Computed values

low-density a-SiO2, reaction Si-O + HCl → Si-Cl + H-O of one molecule with one Si-O bond, one representative site, d(Si–O) = 1.62 Å, ∠Si–O–Si = 123°, attacked Si bound to 4 O, leaving O to 2 Si; PBE0-D3(BJ) on r2SCAN+rVV10 geometries (remark: barely checked against measurements; the glass is a bond-switching model; probably about 0.2 eV too low, to judge by coupled cluster on molecules); TS energy (relative to the isolated molecule and bare glass): 1.88 eV; ETS − E(lowest state of the molecule beside the bond): 2.24 eV
silicon-rich amorphous SiN:H network in which H makes up 13% of the atoms (Si52N56H16 cell), reaction Si-H + NH3 → Si-NH2 + H2 of one molecule with one Si-H bond, representative Si–H bond (1.49 Å) at an Si with 1 H, 2 N and 1 Si neighbours, the leaving H having 1 Si neighbours; PBE0-D3(BJ) on r2SCAN+rVV10 geometries (remark: barely checked against measurements; the glass is a bond-switching model; probably about 0.2 eV too low, to judge by coupled cluster on molecules; a higher saddle may lie on the way); TS energy (relative to the isolated molecule and bare glass): 1.26 eV; ETS − E(lowest state of the molecule beside the bond): 0.45 eV
borophosphosilicate glass with three B and two P to 14 Si (modelled as Si28B6P4O75), reaction B-O + H2S → B-SH + H-O of one molecule with one B-O bond, lowest found in a search over such bonds; rev-vdW-DF2 on r2SCAN+rVV10 geometries (remark: barely checked against measurements; the glass is a bond-switching model; probably about 0.2 eV too low, to judge by coupled cluster on molecules; the attacked bond doesn't fully break; a higher saddle may lie on the way); TS energy (relative to the isolated molecule and bare glass): 0.99 eV
glassy GeO2, reaction Ge-O + HBr → Ge-Br + H-O of one molecule with one Ge-O bond, one representative site, d(Ge–O) = 1.76 Å, ∠Ge–O–Ge = 116°, attacked Ge bound to 4 O, leaving O to 2 Ge; PBE0-D3(BJ) on r2SCAN+rVV10 geometries (remark: barely checked against measurements; a learned potential made the glass; probably about 0.2 eV too low, to judge by coupled cluster on molecules; the highest of 2 saddles; the attacked bond doesn't fully break); TS energy (relative to the isolated molecule and bare glass): 0.63 eV; ETS − E(lowest state of the molecule beside the bond): 0.64 eV